HSE06 predicts that interstitial Fe in wurtzite GaN [P63mc] (remark: a lower state may be missing; less sure for a partly filled d or f shell; the host's gap may be too narrow; this method missed its lab check) has a double donor level (2+/+) above Ev of 1.78 eV and a double donor level (2+/+) below Ec of 1.43 eV.